DFT results

Within r2SCAN on PBEsol geometries, randomly distributed Cl_Cu substitutional defects in Cu in Fm3̄m, No. 225 (12.0 defects per 100 lattice sites) (remark: the lattice partly rebuilt itself on relaxing; a cell changed shape, which a film might not allow) is found to have a N(E_F) of 0.25 states/(eV atom).